{"formula": "Li₅Zn₂", "sg": "R-3m", "case": "same cell size and shape as Li₅Sn₂", "xc": "LDA", "DOS within ~0.2 eV of EF [states/eV per atom]": 0.458}
{"formula": "Heusler ZrCu₂Al", "xc": "r2SCAN+rVV10", "DOS within ~0.2 eV of EF [states/eV per atom]": 0.295, "Fermi-surface average of vF [10⁵ m/s]": 7.600}
{"formula": "A15 triniobium tin", "xc": "PBE", "DOS within ~0.2 eV of EF [states/eV per atom]": 1.438}
{"formula": "GaAl₂PN₄", "sg": "I-42m", "case": "same cell size and shape as GaAl₂BN₄", "xc": "r2SCAN", "DOS within ~0.2 eV of EF [states/eV per atom]": 0.279}